Co2CrI6 (Pnnm, no. 58) by r2SCAN+U+rVV10 -> volume 31.9 Å³ per atom
BaPdSi2 (P4/nmm, no. 129) by r²SCAN -> formation energy -0.34 eV per atom
Ba3SbI3 (Pmma, no. 51) by r2SCAN+rVV10 -> density 4.45 g/cm³, cohesive energy 3.78 eV/atom
Mn2FeCl6 (P42/mnm, no. 136) by r2SCAN+U+rVV10 -> largest atomic moment 4.47 μB, magnetisation 0.00 T, lead of parallel spins over the best other order -35.9 meV per magnetic atom
cobalt monoboride (P213, no. 198) by r²SCAN (remark: the magnetic order is undecided) -> magnetic moment 0.12 μB per atom
Zr2AgAl3 (P63/mmc, no. 194) by r²SCAN -> volume 17.9 Å³ per atom
Li2Si (R-3m, no. 166) by r²SCAN -> magnetic moment 0.00 μB per atom
CsInI2 (P4/nmm, no. 129) by HSE -> calculated band gap 2.11 eV